According to rev-vdW-DF2 with spin-orbit coupling, a 5-layer stack of MoS2 in AbA BcB AbA BcB CbC stacking (sites lettered from the bottom, anions in capitals) (remark: not checked against measurements) has a valence-band maximum (VBM) at Γ vs. vacuum above the slab of -5.550 eV, a share of the VBM partial charge density in layer 1 from the bottom of 6 %, a share of the VBM partial charge density in layer 2 from the bottom of 28 %, a share of the VBM partial charge density in layer 3 from the bottom of 35 %, a share of the VBM partial charge density in layer 4 from the bottom of 26 % and a share of the VBM partial charge density in layer 5 from the bottom of 6 %.